DFT results

Formula	Symmetry	Case	Theory	Result
YHfSb	-	(100) film, about 8 Å thick (on the ordered crystal's own axes), with Lu for the outermost Y	DFT-LDA	E_vac − E_F 4.09 eV
GeSiC2	Ama2	(100) surface, 13.2 Å film	r2SCAN meta-GGA	E_vac − E_F 4.78 eV
triclinic RhBa₄As	#2	-	optPBE-vdW	DOS within ~0.4 eV of E_F 0.705 states/eV per atom
monoclinic NbZrSe₂Te₂	#10	Bi atom occupying a Te lattice site (BiTe), sublattice concentration 1/8	mBEEF	DOS within ~0.4 eV of E_F 0.526 states/eV per atom